DFT results

Formula, Space group, Case, Functional, VBM depth below vacuum [eV]
lithium zinc chloride (LiZnCl3), Cmc2_1, "atomically thin sheet, 2 layers", HSE06+D3(BJ), 8.76
distrontium stannate (Sr2SnO4), Cmce, "(110) surface plane, 5.2 Å film", r²SCAN, 4.62
Ca2CdAsBi(110), Cmc2_1, 8.6 Å film, GGA-PBEsol, 3.15
potassium sulfhydrate (KHS), Pmc2_1, "(110) surface plane, 4.1 Å film", HSE, 4.96
barium osmium fluoride (BaOsF6), R-3m, "(11-20) surface plane, 3.8 Å film", HSE, 6.24
Mg2Cd2S3Te(11-20), R3m, 10.5 Å film, r2SCAN+rVV10, 5.79
tantalum(IV) oxide (TaO2), P2_1/c, "(010) surface plane, 7.2 Å film", r²SCAN, 4.41
strontium gold phosphide (SrAuP), P6_3/mmc, "(11-20) surface plane, 6.5 Å film", r²SCAN, 3.92
CsFeGaF6, P312, "(11-20) surface, 8.1 Å film", HSE, 5.89
In2PBi(110), I-42d, 8.9 Å film, r²SCAN, 4.81
Li2TlAsI6, -, "(11-20) film, about 11 Å thick (on the ordered crystal's own axes)", GGA-PBEsol, 6.09
calcium zinc phosphide (CaZnP), C2/m, "(001) surface plane, 12.5 Å film", GGA-PBEsol, 3.00
In4AlP3Sb2, I-4m2, "(100) surface, 4.3 Å film", HSE, 5.09
barium selenide (Ba2Se3), P-1, "(001) surface plane, 6.5 Å film", LDA, 4.17
cadmium germanium nitride (CdGeN2), I-42d, "(110) surface plane, 3.5 Å film", r2SCAN+D3(BJ), 5.48
dimagnesium silicate (Mg2SiO4), Fddd, "(010) surface plane, 11.6 Å film", HSE, 8.45
BeTl2GeTe4(001), I-42m, 9.8 Å film, HSE, 5.12
MoNCl3, P-1, "sheet, 1 layer", HSE, 8.62
Cd3Se2Te(010), Imm2, 13.2 Å film, r²SCAN, 5.63
caesium hexafluoroplatinate(IV) (Cs2PtF6), P-3m1, "(11-20) surface plane, 9.3 Å film", TM, 6.01
orthorhombic BaCu2Se2(001), -, 5.3 Å film, GGA-PBEsol, 3.42
LiInS2, Pna21, "(100) surface, 6.9 Å film", r2SCAN+D3(BJ)-ATM, 6.20
uranium lanthanum oxide (ULa2O6), P-3m1, "(11-20) surface plane, 5.9 Å film", r2SCAN+rVV10, 5.65
In2Al2AsSb3, P3m1, "(11-20) surface, 11.0 Å film", EV93, 4.53